SevenNet-l3i5 (machine-learned potential) run on Zr3HfAl2C2 (P-3m1, No. 164) (remark: without LO-TO splitting) finished: highest Γ-point phonon frequency = 515 cm-1